Computed values

Task: estimate the HSE06//r2SCAN+rVV10 result for the removal of one surface atom as InBr2(g) on initially bare InP(110), after adsorbing 12.2 Br per nm² (1.47 nm² cell) (remark: not checked against measurements; a rebuilt layer, which a real surface needn't reach; an upper bound).
Answer: E_removal (easiest site found, any ligands from the surface) 2.48 eV

Q: What does RPBE//r2SCAN+rVV10 give for the removal of one surface atom as CF2(g) on diamond(111), with one H on each top C atom, after replacing 13.7 H per nm² by F (surface area of 0.88 nm² per cell) (remark: not checked against measurements; an upper bound)?
A: The E_removal (easiest site found, any ligands from the surface) is 6.57 eV.

Task: estimate the rev-vdW-DF2//r2SCAN+rVV10 result for the removal of one surface atom as InCl3(g) on Cl-covered In0.5Ga0.5As(110) at a coverage of 5.5 Cl atoms/nm², starting from the clean surface (surface area of 1.46 nm² per cell) (remark: not checked against measurements; a rebuilt layer, which a real surface needn't reach; an upper bound; the alloy is an ordered stand-in).
Answer: E_removal (easiest site found, any ligands from the surface) 2.79 eV

Q: What does rev-vdW-DF2//r2SCAN+rVV10 give for the removal of one surface atom as ZrCl(g) on initially bare ZrN(100) after substitution of 4.8 N per nm², each by 3 Cl (surface area of 0.84 nm² per cell) (remark: not checked against measurements; a rebuilt layer, which a real surface needn't reach; an upper bound)?
A: The E_removal (easiest site found, any ligands from the surface) is 6.70 eV.